HSE run on Rb₃Li₂I₅ [No. 71] finished: calculated direct band gap = 4.445 eV